Calculated properties

crystal	symmetry	case	theory	remark	result
interstitial C atom at the boundary between fcc Rh grains meeting on (1 -4 1)/(-11 -4 5), asymmetric Σ27, 35.4°	-	MLFF-screened site, rank 2 out of 129 counting from the most stable, areal solute concentration 1.09 atoms/nm²	LAK + Landauer transport	the same calculation in r2SCAN missed its lab check on pure metals' clean boundaries	solute contribution to the specific grain boundary resistance 0.009 fΩ m²; specific resistance (resistance × area) 0.441 fΩ m²; average probability that an electron coming from the (1 -4 1) grain is reflected 51.4 %; average probability that an electron coming from the (-11 -4 5) grain is reflected 51.0 %; area-normalized Landauer conductance 1.160 ×10¹⁵ S/m²
Si0.5Ge0.5(100)-(2×1) slab with every dimer atom bonded to a single Cl	-	etch step (*Si)2(*SiCl)GeCl + Cl2(g) → (*Si)2GeCl2 + *SiCl2 (Cl2 breaking the Ge-Si dimer bond), Ge site with initial d(Ge–Cl) = 2.16 Å and d(Ge–Si) = 2.40, 2.41, 2.46 Å, 1.22 nm² supercell	HSE06-D3(BJ)//r²SCAN+rVV10	r2SCAN+rVV10 missed its lab check on barriers; a lower path may exist; one random arrangement of the alloy	activation energy from the adsorbed state 1.59 eV; saddle-point energy relative to the separated reactants 1.39 eV; barrier height for the reverse reaction 2.91 eV; overall barrier (largest rise from any state to a later one) 1.59 eV
non-crystalline In–Ga–Zn oxide with [In]:[Ga]:[Zn] = 3:1:2	-	O atom (bonded to 3 In and 1 Ga; 2.99 Å from the defect) at an O vacancy (charge 0; the missing O was bonded to 3 In; nearest metals In at 1.8 Å, In at 1.8 Å, In at 2.1 Å, Ga at 3.6 Å and Zn at 3.7 Å)	HSE06 on r²SCAN geometries	such values missed their lab check; a learned potential made the glass	nuclear quadrupole coupling constant C_Q of ¹⁷O 1.59 MHz
(-102)-oriented twin boundary within monoclinic ZrO2	-	-	GGA-PBEsol	from thin grains and few k-points, so it can be tenths of an eV off	EHO − E_VBM(bulk) 0.29 eV; lowest unoccupied level with respect to the bulk conduction band bottom -0.11 eV
titanium carbide (TiC)	Fm-3m	neutral titanium vacancy, after reconstruction, host C shifted off the ideal lattice positions, pure titanium as the reference for the removed atom	r²SCAN	not checked against measurements	E_form 6.5 eV
Si(111), with one OH on each top Si atom	-	band of the Si-O stretch of OH bonded to Si (mixed with the motion of the slab's own bonds; one mode per cell), 1.2 nm² cell	r²SCAN+rVV10	not checked against measurements; this method's intensities are noisy on Si and Ge, and weak ones by twofold or more; an idealized termination	infrared intensity I⊥ (per cell, field perpendicular to the surface plane) 350 km/mol
Mo	Im-3m	Cr on Mo's site	RPBE	-	local moment of the impurity atom 0.0 Bohr magnetons; defect-induced change in total magnetic moment 0.0 Bohr magnetons
loss of one H atom from adsorbed CH2 to the surface, forming CH* and H*, on Si-terminated MoSi2(112) in the tetragonal phase	-	-	harmonic transition-state theory on r²SCAN+rVV10//rev-vdW-DF2	the same calculation in rev-vdW-DF2 missed its lab check on barriers	decadic logarithm of the forward rate coefficient in s⁻¹ at 200 °C 5.5; decadic logarithm of the forward rate coefficient in s⁻¹ at 300 °C 6.9; decadic logarithm of the forward rate coefficient in s⁻¹ at 400 °C 7.8
tetragonal (P42/nmc) ZrO2 with Y on 6.25% of the cation sites and F on 3.12% of the anion sites	-	stress-free, one quasi-random Zr30Y2O62F2 cell	DFT-LDA	the same calculation in r2SCAN+rVV10 missed its lab check	mean static dielectric constant at fixed strain 39.4; smallest principal component of the clamped static dielectric tensor 20.9; ε2^S (static, ε1^S ≤ ε2^S ≤ ε3^S, principal values) 47.8; ε_max^S (static, largest principal value) 49.5
gaseous RhCp(N2)⁺	-	doublet, cation of: (cyclopentadienyl)(dinitrogen)rhodium	ωB97X-D3(BJ)	-	ZPE correction 2.522 eV
manganese at the coherent interface between Rh(111) and Ru(0001)	-	one impurity atom per 0.75 nm², near-coincidence match of 1:1 surface cells, in-plane rotation 0°, misfit accommodated by straining the ruthenium -0.6% and -0.6%	r²SCAN	not checked against measurements; an idealized interface, with no sites tried inside the Ru; the host has moments that may be an artifact; the conductor would break within itself first	solute free-surface segregation energy, Rh fracture surface vs bulk Rh substitutional site (negative if favourable) -0.29 eV
reaction Al(N(CH3)2)(dmap)* → Al(dmap)* + N(CH3)2* on Al-terminated θ-CuAl2(001)	-	dmap: 1-dimethylamino-2-propoxide	r²SCAN+rVV10//rev-vdW-DF2	this method puts whole depositions too far uphill	reaction energy E_rxn, non-interacting separate adsorbates 0.13 eV
an extra N atom in amorphous TaN	-	mean over cells, without zero-point energy	PBEsol on rescaled r²SCAN geometries	not checked against measurements; the glass itself settled at a site, which makes this unsure; a most stable site has a host atom moved to another place, and a lower one may have been missed; a learned potential made the glass	E_sol (most stable site, per atom, vs. N2 gas) -1.94 eV
2H-MoSe2	-	ruthenium substitutional on molybdenum	r²SCAN+rVV10 with HSE06 band edges	-	zero-phonon energy for electron capture at a centre of charge +1 0.78 eV; relaxation energy for electron capture in charge state +1 0.14 eV; average vibrational quantum for electron capture by a centre of charge +1 20 meV; Huang–Rhys factor S (lower bound, electron capture, q = +1) 7.0; classical NMP barrier (e⁻ capture, initial charge state +1) 0.71 eV; photoluminescence linewidth at 300 K for recombination of a conduction-band electron with the defect in charge state +1 0.21 eV
wurtzite GaN with 33.3% Sc on the cation sublattice	-	(0001) thin film, in-plane biaxial strain -2%, one Ga32Sc16N48 quasirandom supercell, homogeneous ferroelectric switching along the path through the planar h-BN-like configuration	r²SCAN+rVV10	this method missed its lab check; real films switch at far lower fields	homogeneous-switching coercive field from the path's steepest slope, forward 33.7 MV/cm; intrinsic coercive field from max. dE/dP along the path, backward switching 33.8 MV/cm
an isolated pair of neutral Si and Co atoms	-	lowest electronic state found, head-on collision, by centre-of-mass energy	scalar-relativistic Hartree-Fock	not checked against measurements	closest-approach distance at 1 eV 1.896 angstrom; closest-approach distance at 3 eV 1.736 angstrom; closest-approach distance at 10 eV 1.452 angstrom; closest-approach distance at 30 eV 1.159 angstrom; closest-approach distance at 100 eV 0.888 angstrom; closest-approach distance at 300 eV 0.675 angstrom